DFT results

formula & symmetry & measured & method & result \\
\hline
POCl3 & Pnma & - & r2SCAN+D4 & ρ 2.11 g/cm3; decomposition energy (negative if stable) -82 meV atom⁻¹ \\
monoclinic Li$_4$V$_2$O$_7$ & C2/m, No. 12 & - & r2SCAN & ρ 2.30 g/cm3; decomposition energy (negative if stable) 6 meV atom⁻¹; cohesive energy E$_c$ 5.27 eV per atom \\
Fe2N & P-1 & Fe2N (phase not stated): density = 7.08 g/cm³ (X-ray density) & r2SCAN & ρ 6.81 g/cm3; decomposition energy (negative if stable) 82 meV atom⁻¹; cohesive energy E$_c$ 4.73 eV per atom; electronic density of states at the Fermi level N(E$_F$) 0.47 per eV per atom \\
cubic Mo$_3$GaC & Pm-3m, No. 221 & - & r2SCAN & ρ 8.75 g/cm3; decomposition energy (negative if stable) 285 meV atom⁻¹; cohesive energy E$_c$ 5.36 eV per atom; electronic density of states at the Fermi level N(E$_F$) 0.63 per eV per atom \\
hexagonal Ti$_2$CrIr$_3$Ga$_3$ & P6$_3$/mcm, No. 193 & - & PBE & ρ 11.67 g/cm3; decomposition energy (negative if stable) 45 meV atom⁻¹; cohesive energy E$_c$ 5.47 eV per atom; electronic density of states at the Fermi level N(E$_F$) 0.62 per eV per atom \\
hexagonal GdAgGe & P-62m, No. 189 & - & r2SCAN+rVV10 & ρ 9.00 g/cm3; decomposition energy (negative if stable) -59 meV atom⁻¹; cohesive energy E$_c$ 4.53 eV per atom; electronic density of states at the Fermi level N(E$_F$) 0.11 per eV per atom \\
monoclinic ZrS$_2$Cl$_2$ & C2/m, No. 12 & - & PBE & ρ 2.65 g/cm3; cohesive energy E$_c$ 4.46 eV per atom \\
monoclinic CsCr$_2$F$_6$ & C2, No. 5 & - & r2SCAN+U & ρ 3.55 g/cm3; decomposition energy (negative if stable) 61 meV atom⁻¹ \\
orthorhombic InVF$_6$ & Imma, No. 74 & - & r2SCAN+U & ρ 2.99 g/cm3; decomposition energy (negative if stable) 24 meV atom⁻¹ \\
orthorhombic ZrTi$_2$N$_3$I$_3$ & Pmmn, No. 59 & - & r2SCAN+rVV10 & ρ 5.10 g/cm3; cohesive energy E$_c$ 5.31 eV per atom \\
hexagonal Zr$_5$Ga$_3$B & P6$_3$/mcm, No. 193 & - & r2SCAN & ρ 6.77 g/cm3; decomposition energy (negative if stable) 21 meV atom⁻¹; cohesive energy E$_c$ 5.47 eV per atom; electronic density of states at the Fermi level N(E$_F$) 0.68 per eV per atom \\
monoclinic KH$_3$CO & P2$_1$/m, No. 11 & - & r2SCAN & ρ 1.76 g/cm3; decomposition energy (negative if stable) 123 meV atom⁻¹; cohesive energy E$_c$ 3.76 eV per atom \\